Simulation summary

reduced-density amorphous InGaZnO4 (ρ = 5.24 g cm⁻³), Ga atom (bonded to 4 O; 3.12 Å from the defect) at an O vacancy (charge +2; the missing O was bonded to 2 In and 1 Zn; nearest metals In at 2.0 Å, In at 2.1 Å, Zn at 2.3 Å, Ga at 3.1 Å and Zn at 3.2 Å)
functional: HSE06 on r²SCAN geometries
remark: such values missed their lab check; a learned potential made the glass; includes a lasting rearrangement of the glass
⁷¹Ga QCC (C_Q): 28.3 MHz